{"formula": "Ge2SbBiS5", "sg": "P3m1", "xc": "GGA-PBE", "CBM effective mass [mₑ]": 0.24}
{"formula": "C40 CrSi2", "case": "+2.4% uniaxial strain along [0001]", "xc": "GGA-PBEsol", "CBM effective mass [mₑ]": 0.78, "lab value": "unstrained CrSi2 (C40, P6222): electron mass = 12 m_e (density-of-states)"}
{"formula": "Se", "sg": "P3_121", "case": "+2% uniaxial strain along [11-20]", "xc": "r²SCAN+D3(BJ)", "CBM effective mass [mₑ]": 0.22}
{"formula": "ScPb2TaO6", "sg": "Pmm2", "case": "+1% uniaxial strain along [001]", "xc": "r²SCAN", "CBM effective mass [mₑ]": 0.35}
{"formula": "ScInO3", "sg": "R32", "case": "+3% biaxial strain in the (0001) plane, other dimensions held", "xc": "GGA-PBEsol", "CBM effective mass [mₑ]": 0.33}
{"formula": "zinc-blende ZnS", "sg": "F-43m", "case": "-2.4% biaxial strain in the (001) plane", "xc": "revPBE", "CBM effective mass [mₑ]": 0.18, "lab value": "unstrained ZnS (zincblende, F-43m): electron mass = 0.34 m_e (average mass at zone centre)"}
{"formula": "YSc4InN6", "sg": "Cm", "case": "-4.5% uniaxial strain along [010], other dimensions held", "xc": "DFT-LDA", "CBM effective mass [mₑ]": 0.24}
{"formula": "GaAl2N2P", "sg": "P2_1", "xc": "WC", "remark": "doubtful", "CBM effective mass [mₑ]": 0.23}